Computed values

crystal  space group  case  method  remark  result  expt.
Cu2CdGeTe4  C2  +0.75% biaxial strain in the (110) plane  PBE  -  lattice constant a 8.701 Å; lattice constant b 12.50 Å; lattice constant c 6.189 Å  -
FeSe  P4/nmm  sheet, 1 layer  PET-OMat-S (machine-learned potential)  doubtful: it includes the strain energy of another functional's geometry  formation energy -0.28 eV/atom  -
Pt8GeSi3  Pm  -  PBE  -  formation energy -0.55 eV/atom  -
HfS2  -  I-on-S substitution (IS) in a sheet, 1 out of 24  LDA  doubtful  net spin moment of the cell 0.000 μB; largest spin moment on one atom 0.000 μB  -
InGaSb2  Pmn2_1  -  r2SCAN+D4  doubtful: so small a gap may close between the k-points  computed band gap 0.09 eV  Ga0.5In0.5Sb (alloy, F-43m): band gap = 0.43 eV
NaLaZn3CdP4  Pm  -  PET-MAD-S 1.6 (machine-learned potential)  -  bulk modulus 64 GPa  -
HfTa2C3  Immm  (001) biaxial strain ε = -1.5% (a {110} plane of the underlying cubic structure)  LDA  -  density of states within about 0.4 eV of the Fermi level 0.267 states/eV per atom  -
SbVSe4  Imma  (110) surface plane, film 7.7 angstroms in thickness  PBE  doubtful: it includes the strain energy of another functional's geometry  surface energy 0.15 J/m2  -
GaAl5As6  Cm  -  PBE  -  lattice constant a 15.05 Å; lattice constant b 4.054 Å; lattice constant c 9.670 Å; density 3.827 g/cm³; mean distance to the nearest neighbour 2.481 Å; β of the conventional cell 105.8 °  -
TiNbN2  I41/amd  -  PBEsol  -  volume 9.9 Å³/atom  -
Al3GaSb2As2  Cmm2  -  PBE  -  mean electron effective mass 0.13 m_e  -
GaN  -  slab model of the (10-10) surface, ≈8-Å-thick layer  LDA  -  computed smallest direct gap 1.677 eV  -